Calculated properties

formula; system; theory; remark; result
clean tungsten (110) surface; "reaction Hf(NMe2)4 → C8H23HfN4* + H* (by C-H scission; Hf(NMe2)4 = tetrakis(dimethylamido)hafnium) at a full inhibitor layer of 1-octanethiol (bound by OctSH → C8H17S* + ½ H2; 6.1 per nm²), less one molecule per cell,, 1.48 nm² supercell"; rev-vdW-DF2//r2SCAN+rVV10; "not checked against measurements; from a constrained structure, not a true saddle; the inhibitors move aside, over an unknown barrier"; "ΔE‡ relative to the separated reactants 5.05 eV; activation barrier relative to the adsorbed state 5.57 eV; ΔETS, inhibited minus uninhibited surface, each at its best site 8.09 eV"
clean copper (111) surface; "reaction Hf(NMe2)4 → C8H23HfN4* + H* (by C-H scission; Hf(NMe2)4 = tetrakis(dimethylamido)hafnium) at a full inhibitor layer of 1,3-diisopropylimidazol-2-ylidene (bound by IiPr → IiPr*; 1.3 per nm²), 1.48 nm² supercell"; optB88-vdW//r2SCAN+rVV10; not checked against measurements; "ΔE‡ relative to the separated reactants 0.42 eV; activation barrier relative to the adsorbed state 1.56 eV; reaction energy to the adsorbed products, relative to the separated reactants 0.23 eV"
a-HfO2 (6.7 OH/nm²); "reaction O-H* + HfCl4 → O-HfCl3* + HCl at a full inhibitor layer of methanethiol (bound by MeSH + OH* → CH3S* + H2O; 3.3 per nm²), less one molecule per cell,, 1.19 nm² supercell"; r2SCAN+rVV10; "not checked against measurements; from a constrained structure, not a true saddle; one patch of a glass that a learned potential made"; "ΔE‡ relative to the separated reactants -0.63 eV; ΔETS, inhibited minus uninhibited surface, each at its best site 1.02 eV"
clean ruthenium (10-10) surface; "reaction MoO2Cl2 → MoO2Cl* + Cl* at a full inhibitor layer of aniline (bound by aniline → C6H6N* + ½ H2; 3.3 per nm²), less one molecule per cell,, 0.92 nm² supercell"; rev-vdW-DF2//r2SCAN+rVV10; "not checked against measurements; from a constrained structure, not a true saddle; its electronic state is in doubt; r2SCAN+rVV10's magnetism here may be an artefact"; "ΔE‡ relative to the separated reactants -1.63 eV; activation barrier relative to the adsorbed state 0.48 eV"